Computed values

r2SCAN meta-GGA gives the 13 O atoms (those within 4 Å of the defect) at interstitial H (charge -1; as H on metal; nearest metals Zn at 1.6 Å, Zn at 1.8 Å, Zn at 2.6 Å, Ga at 2.9 Å and Ga at 3.4 Å) in a-InGaZnO (In:Ga:Zn = 1:3:6) (remark: not checked against measurements; a learned potential made the glass; usually not the lowest form at this charge; includes a lasting rearrangement of the glass; without the cell's charged background, about 0.2 eV higher per unit of positive charge) a mean initial-state chemical shift in O 1s binding energy with respect to the same sites in the defect-free host of -0.08 eV.
r2SCAN meta-GGA gives the 13 O atoms (those within 4 Å of the defect) at interstitial H (charge -1; as H on metal; nearest metals In at 2.0 Å, In at 2.0 Å, Ga at 3.0 Å, Ga at 3.2 Å and In at 3.5 Å) in a-InGaO (In:Ga = 2:1) (remark: not checked against measurements; a learned potential made the glass; usually not the lowest form at this charge; includes a lasting rearrangement of the glass; without the cell's charged background, about 0.2 eV higher per unit of positive charge) a mean initial-state chemical shift in O 1s binding energy with respect to the same sites in the defect-free host of -0.03 eV.